Computed values

GaAl3As3Sb [Cm], (010) surface, 6.1 Å film by MACE-MPA-0+D3(BJ) (machine-learned potential) -> surface energy γ 0.80 J m⁻²